Calculated properties

When Ti3TeO5 (P31m) is calculated with r2SCAN+D3(BJ)-ATM, the εs is 31.5. When Mn₃HgTe₄ (P1) (ε_[010] = +3%, uniaxial) is calculated with DFT-HSE06, the calculated electronic band gap is 1.86 eV.